Simulation summary

| Formula | Symmetry | System | Method | Atomic volume [A^3/atom] |
|---|---|---|---|---|
| trigonal In2AuNi2 | P3m1 | under an applied pressure of 8 GPa | GGA-PBEsol | 15.7 |
| hexagonal SnAl4C2Se | P-6m2 | - | LDA | 13.8 |
| tetragonal Al2NiCoIr2Hf2 | P-4m2 | uniaxial [100] strain of -2% | SevenNet-l3i5 (machine-learned potential) | 15.0 |
| tetragonal SnPb2STe2 | I4/mmm | under an applied pressure of 3 GPa | PET-MAD-S 1.6 (machine-learned potential) | 30.0 |